First-principles data

Task: estimate the B3LYP-D4/C-PCM result for the third transition state in the aqueous cleavage of the Zr-N bond of Zr(OH)3-NH2 (a cluster model of the oxidised surface of a nitride of Zr) by HF2⁻ (3 further explicit waters, etchant at 1 mol/L, a path on which the metal first binds the new group; at this point: Zr-N breaks).
Answer: internuclear distance of the scissile Zr–N bond to the leaving group 3.111 Å and magnitude of the imaginary frequency ν‡ 101 cm-1

Q: What does ωB97X-D3(BJ) give for gaseous Zr(NMe2)2(OH)⁻ (singlet, anion of: bis(dimethylamido)(hydroxo)zirconium)?
A: The distance between the central Zr atom and a coordinating N atom is 2.075 Å, the Zr–O interatomic distance is 1.992 Å, the ∠N–Zr–N is 119 ° and the N–Zr–O valence angle is 119 °.

Q: What does B3LYP-D4/C-PCM give for the first transition state in the aqueous cleavage of the Zr-N bond of ZrF3-NHZr(OH)3 (a cluster model of the oxidised surface of a nitride of Zr) by HCl (3 further explicit waters, etchant at 1 mol/L, its parts already together, a path on which the metal first binds the new group; at this point: Zr-Cl forms)?
A: The internuclear distance of the scissile Zr–N bond to the leaving group is 2.302 Å, the magnitude of the imaginary frequency ν‡ is 38 cm-1, the zirconium–chlorine separation along the forming bond is 3.495 Å and the ∠(incoming group···central atom–leaving group) is 71 °.

Q: What does PBE0-D3(BJ) give for gaseous Zr(NMe2)2(OH)2?
A: The r(Zr-N) between the central atom and the ligand is 2.044 Å, the r(Zr-O) between the central atom and the ligand is 1.946 Å, the partial charge on the central Zr from IAO population analysis is 1.56 e and the q(Zr) of the central atom from Bader analysis is 2.54 e.

Task: estimate the ωB97X-D3(BJ) result for the gas-phase reaction Zr(N(CH3)2)4 + HOSiH2OSiH2OH → Zr(OSiH2OSiH2OH)(N(CH3)2)3 + HN(CH3)2 (second reactant: a molecular model of a pair of neighbouring silanols; surface modeled: silica).
Answer: Zr–N bond distance (reacting bond, first reactant) 2.05 Å, Mayer bond order of the first reactant's reacting zirconium–nitrogen bond 0.90, Hirshfeld atomic charge on zirconium in reactant 1 0.67 e, H-O distance (shorter reacting bond in the second reactant) 0.96 Å, H-O Mayer bond order (shorter reacting bond in the second reactant) 0.94 and H-O distance (longer reacting bond in the second reactant) 0.97 Å

Task: estimate the ωB97X-D3(BJ) result for gaseous Zr(NH2)(NMe2)2⁻ (singlet, anion of: amidobis(dimethylamido)zirconium).
Answer: distance between the central Zr atom and a coordinating N atom 2.083 Å, minimum N-Zr-N angle 118 ° and widest angle at zirconium between two Zr–N bonds 121 °

Task: estimate the ωB97X-D3(BJ) result for the gas-phase reaction Zr(N(CH3)2)4 + SiH3NHSiH3 → Zr(N(SiH3)2)(N(CH3)2)3 + HN(CH3)2 (second reactant: a molecular model of an imide bridge; surface modeled: silicon nitride).
Answer: length of the newly formed Zr–N bond in the first product 2.10 Å, MBO of the newly formed Zr–N bond in product 1 0.75, Zr Hirshfeld charge (first product) 0.69 e, d(H–N) of the new bond in the second product 1.01 Å and MBO of the newly formed H–N bond in product 2 0.98